At the ωB97X level, kesterite SnZnAgCuS4 shows a mixing energy relative to Cu2ZnSnS4 and Ag2ZnSnS4 in the I-42m structure of 8.847 meV atom⁻¹.